Simulation summary

[PBEsol on HSE06 geometries] 4H-SiC, Hg-on-Si substitution, 4H polytype, charge -1, spin 1/2, on the hexagonal site of Si, about C1 symmetry, nucleus: Hg with 4 C at 2.15 to 2.22 Å, part of the defect, 2.22 Å from the atom with the most spin: ∫(ρ↑ − ρ↓) dV over the atom's Voronoi cell = 0.110 electrons
[DD-PBE0 on HSE06 geometries] monoclinic ZrO2 (P21/c), Cl on O's site next to F on O's site, charge -1, spin 1/2, on the O site with 3 Zr at a mean 2.09 Å and the O site with 3 Zr at a mean 2.09 Å, about C1 symmetry, nucleus: Zr with 5 O at 2.11 to 2.27 Å, 1 F at 2.35 Å and 1 Cl at 2.41 Å, 4.52 Å from the atom with the most spin (remark: this charge is never the stable one): ∫(ρ↑ − ρ↓) dV over the atom's Voronoi cell = -0.004 electrons
[r2SCAN on HSE06 geometries] monoclinic HfO2 (P21/c), Pb on Hf's site, charge -1, spin 1/2, about C1 symmetry, nucleus: Pb with 7 O at 2.16 to 2.46 Å, part of the defect and with the most spin (remark: this charge is never the stable one): ∫(ρ↑ − ρ↓) dV over the atom's Voronoi cell = 0.323 electrons
[r2SCAN on HSE06 geometries] wurtzite AlN (P63mc), Zn on Al's site next to Zr on Al's site, charge -1, spin 1/2, about Cs symmetry, nucleus: Zn with 4 N at 1.99 to 2.06 Å, part of the defect, 2.87 Å from the atom with the most spin: ∫(ρ↑ − ρ↓) dV over the atom's Voronoi cell = 0.018 electrons
[PBEsol on HSE06 geometries] c-Si, defect pair of substitutional Bi and substitutional Te, charge 0, spin 1/2, about C3v symmetry, nucleus: Si with 3 Si at 2.33 to 2.34 Å and 1 Te at 2.58 Å, with the most spin, mean of 3 alike (remark: probably depends on the cell's size): ∫(ρ↑ − ρ↓) dV over the atom's Voronoi cell = 0.070 electrons
[DD-PBE0 on HSE06 geometries] ordered Hf0.5Zr0.5O2 (Pc, monoclinic), Rh-on-Hf substitution, polar orthorhombic phase, Hf and Zr in alternate (001) planes, charge +1, spin 1, about C1 symmetry, nucleus: Hf with 7 O at 2.02 to 2.40 Å, 3.43 Å from the atom with the most spin: ∫(ρ↑ − ρ↓) dV over the atom's Voronoi cell = 0.001 electrons
[r2SCAN on HSE06 geometries] wurtzite GaN (P63mc), K on Ga's site, charge 0, spin 1, about Cs symmetry, nucleus: K with 5 N at 2.35 to 3.05 Å, part of the defect, 2.35 Å from the atom with the most spin: ∫(ρ↑ − ρ↓) dV over the atom's Voronoi cell = 0.078 electrons
[r2SCAN on HSE06 geometries] α-Al2O3, defect pair of a Hf-on-Al substitution and a Hf-on-Al substitution, charge -1, spin 1/2, about Ci symmetry, nucleus: Hf with 6 O at 2.07 to 2.21 Å, part of the defect and with the most spin, mean of 2 alike: ∫(ρ↑ − ρ↓) dV over the atom's Voronoi cell = 0.313 electrons